Within r2SCAN meta-GGA, the neutral aluminum vacancy (site 4 of 5) in ordered W0.5Mo0.5Al5 (P312, trigonal) (36-atom host supercell, chemical potentials taken from the elemental phases) is found to have an E_form of 2.07 eV.

Within r²SCAN+rVV10, a neutral Al vacancy in Ti2AlN (Cmcm) (under -0.5% of biaxial strain in the (10-10) plane (on the ordered crystal's own axes), 32-atom cell, from the pure elements) (remark: doubtful: it includes the strain energy of another functional's geometry) is found to have an E_form of 3.40 eV.

Within r²SCAN+SOC, the neutral tantalum vacancy in TaWC (P3m1, trigonal) (27-atom host supercell, chemical potentials taken from the elemental phases) (remark: doubtful: it includes the strain energy of another functional's geometry) is found to have an E_form of 4.04 eV.

The neutral oxygen vacancy (next to 1 W) in WO3 (Cmcm, orthorhombic) (W-rich case, periodic cell with 32 atoms) was studied in SCAN (remark: doubtful: it includes the strain energy of another functional's geometry), where its E_form equals 1.73 eV.

The neutral manganese vacancy in In2Mn2O7 (Fd-3m, cubic) (44-atom host supercell, chemical potentials taken from the elemental phases) was studied in DFT (PBE) (remark: doubtful: it includes the strain energy of another functional's geometry), where its E_form equals 10.50 eV.

A neutral gallium self-interstitial in Ga4Te2SeS (P3m1, trigonal) (32-atom host supercell, chemical potentials taken from the elemental phases) was studied in PET-OMAD-S+D3(BJ) (machine-learned potential), where its E_form equals 1.17 eV.

Neutral antisite hafnium on the germanium sublattice in scheelite-type HfGeO4 (24-atom host supercell, chemical potentials taken from the elemental phases) was studied in PET-OMat-S (machine-learned potential), where its E_form equals -5.05 eV.

Within DFT-LDA, a neutral As vacancy in GaAlNAs (R3m) (28-atom cell, from the pure elements) (remark: doubtful: it includes the strain energy of another functional's geometry) is found to have an E_form of 0.21 eV.

The neutral molybdenum vacancy in MoPt (P-6m2, hexagonal) (Pt-rich chemical potentials, 36 atoms per supercell, biaxial ε_∥ = -1% in (0001)) was studied in PET-OMAD-S (machine-learned potential), where its E_form equals 1.69 eV.

The neutral copper vacancy in Pt2CuAl6 (P-3m1, trigonal) (36-atom host supercell, chemical potentials taken from the elemental phases) was studied in DFT (PBEsol), where its E_form equals 1.57 eV.

Within WC, the neutral tellurium vacancy in InAlCTe (R3m, rhombohedral) (28-atom host supercell, chemical potentials taken from the elemental phases) (remark: doubtful: it includes the strain energy of another functional's geometry) is found to have an E_form of -1.05 eV.

Neutral antisite molybdenum on the selenium sublattice (site 2 of 3) in TaMoSe3Te (P3m1, trigonal) (24-atom host supercell, chemical potentials taken from the elemental phases) was studied in r2SCAN meta-GGA (remark: doubtful: it includes the strain energy of another functional's geometry), where its E_form equals 3.64 eV.

A neutral germanium vacancy in diamond-cubic Ge (32-atom host supercell, chemical potentials taken from the elemental phases) was studied in Tersoff (force field), where its E_form equals 3.60 eV. Experiment gives Ge (Fd-3m) a vacancy formation energy of 2.01 eV (from quenched-in thermal acceptors, quenching and annealing).

Neutral interstitial carbon in NiAl2 (I4/mmm, tetragonal) (Ni-rich case, periodic cell with 27 atoms) was studied in LAK (remark: doubtful: it includes the strain energy of another functional's geometry), where its E_form equals 3.57 eV.

A neutral Ge vacancy (site 2 of 2) in Ge2SbGaTe5 (P3m1) (36-atom cell, from the pure elements) was studied in optB88-vdW (remark: doubtful: it includes the strain energy of another functional's geometry), where its E_form equals 0.29 eV.

The neutral silicon vacancy in stishovite (SiO2) (P42/mnm, tetragonal) (O-rich case, periodic cell with 24 atoms) was studied in revPBE+D3(BJ) (remark: doubtful: it includes the strain energy of another functional's geometry), where its E_form equals 6.00 eV.

A neutral Sb vacancy in Al3PAsSb (Cm) (36-atom cell, from the pure elements) was studied in DFT (PBEsol), where its E_form equals 3.06 eV.

The neutral oxygen vacancy (4-fold site) in LaYO3 (P3m1, trigonal) (30-atom host supercell, chemical potentials taken from the elemental phases) was studied in DFT-LDA, where its E_form equals 7.24 eV.

Within MACE-MPA-0 (machine-learned potential), a neutral Zr vacancy in rock-salt ZrN (Fm-3m) (32-atom cell, Zr-rich) is found to have an E_form of 2.90 eV.

A neutral cobalt self-interstitial in CaF2-type CoSi2 (Si-rich case, periodic cell with 24 atoms) was studied in DFT (PBE), where its E_form equals 1.09 eV.

The neutral aluminum vacancy (next to 3 P and 1 Sb) in ordered AlP0.5Sb0.5 (R3m, rhombohedral) (28-atom host supercell, chemical potentials taken from the elemental phases) was studied in PET-OMat-S (machine-learned potential), where its E_form equals 2.96 eV.

Within r2SCAN meta-GGA, neutral antisite iron on the cobalt sublattice in CoFe (R-3m, rhombohedral) (Fe-rich case, periodic cell with 32 atoms) (remark: doubtful: it includes the strain energy of another functional's geometry) is found to have an E_form of 0.25 eV.

Within DFT (PBEsol), the neutral tin vacancy (site 1 of 2) in ordered Sn0.25Ge0.125Si0.625 (R3m, rhombohedral) (32-atom host supercell, chemical potentials taken from the elemental phases) is found to have an E_form of 1.47 eV.

Within DFT (PBE), a neutral C interstitial in Hf3ZrN4 (I4/mmm) (32-atom cell, from the pure elements) is found to have an E_form of 4.26 eV.